Within r2SCAN+rVV10, La$_{2}$(C$_{4}$O$_{4}$)(SO$_{4}$)$_{2}$·4H$_{2}$O (P2$_{1}$/c) is found to have a mean Bader effective charge Q$_{B}$ of La of 2.36 e, a mean Bader effective charge Q$_{B}$ of H of 0.63 e, a mean Bader effective charge Q$_{B}$ of C of 0.89 e, a mean Bader effective charge Q$_{B}$ of S of 4.10 e and a mean Bader effective charge Q$_{B}$ of O of -1.34 e.

Within r2SCAN, CrRh2 (Cmcm) is found to have a mean Bader effective charge Q$_{B}$ of Cr of 0.90 e and a mean Bader effective charge Q$_{B}$ of Rh of -0.45 e.